Computed values

a test of r2SCAN+U's magnetic order (no splitting calculated) run on MgV4O5 in C2/m (remark: not an altermagnet) finished: mean altermagnetic splitting in HSE06 = 0.000 eV